According to r²SCAN, a Ga atom (bonded to 4 O; 2.60 Å from the defect) at interstitial H (charge -1; as a hydroxyl; nearest metals Zn at 2.4 Å, Ga at 2.6 Å, In at 2.6 Å, In at 2.7 Å and Ga at 2.9 Å) in InGaZnO4 (amorphous, low density, 5.24 g/cm³) (remark: such values missed their lab check; a learned potential made the glass; metals trap two of the electrons, and in HSE06 such forms are almost never as stable as charge +1; the sign means little, as η is near 1) has a ⁷¹Ga NMR quadrupolar coupling parameter C_Q of 11.0 MHz and an electric field gradient asymmetry parameter of 0.92.

According to RPBE//r²SCAN+rVV10, the etch step (*Ge)2(*SiH)SiH + H2O2(g) → (*Ge)2SiH(OH) + *SiH(OH) (H2O2 breaking the Si-Si dimer bond; Ge in place of two of the site's Si neighbours) on (2×1) Si(100) with H on every dimer atom, one each (1.18 nm² cell) (remark: not checked against measurements) has a pre-reaction adsorption energy, negative for a bound state of 0.10 eV and a best-site reaction energy, ΔEr, with the separated reactants as the zero of energy of -4.36 eV.

According to r²SCAN+rVV10, the adsorbed S atom on suspended monolayer GeS with the puckered, black-phosphorus-like structure (remark: not checked against measurements) has a neutral formation energy referenced to α-S of 0.07 eV, a formation energy of the neutral defect under Ge-rich conditions of 0.39 eV and a formation energy of the neutral defect under S-rich conditions of 0.07 eV.

According to r²SCAN+rVV10, the reaction O-MoCl4* + H2O → O-MoCl3(OH)* + HCl (co-reactant's ligand exchange; following O-H* + MoCl5 → O-MoCl4* + HCl; the grafted Mo is bonded to two O of the surface) on m-HfO2(-111) surface with mixed hydroxylation, 2.3 bridging and 2.3 terminal OH per nm² (1.31 nm² cell) (remark: not checked against measurements) has an adsorption energy prior to reaction, negative for binding of -1.43 eV, an energy of reaction between isolated reactants and isolated products of 0.41 eV, an energy of the separated products relative to the separated reactants, at the best site found of -0.14 eV, a ΔE_rxn from the separated reactants to the adsorbed products, prior to desorption of 0.11 eV and an energy cost of desorbing the gaseous product from the surface of 0.31 eV.

At the PBE0-D3(BJ) level, the gas-phase reaction ReCp(CO)2(NMe3) → ReCp(CO)2 + NMe3 (remark: not checked against measurements) shows a bond strength as the dissociation enthalpy at T = 298 K of 171.3 kJ mol⁻¹ and a reaction entropy change at 298 K, 1 bar of 185 J/(mol K).

At the ωB97M-V//ωB97X-D3(BJ) level, gaseous CoMe⁺ (cation of: methylcobalt) shows a 2S+1 (ground state) of 4.

At the rev-vdW-DF2 level, CHCHCCH adsorbed on Si-terminated IrSi(011) (axes b < a < c) shows a net Bader charge of the adsorbate of -1.51 e, a work function change upon adsorption at one adsorbate per 1.57 nm² of -0.20 eV and a maximum harmonic vibrational wavenumber of the adsorbate of 3064 cm⁻¹.

According to rev-vdW-DF2, MeCp-precovered Ir(111) (1.2 ligands/nm²) with adsorbed O2 (1.61 nm² cell) has a shortest O–Ir bond length between adsorbate and surface of 1.98 Å and an adsorbate O–O bond length of 1.43 Å.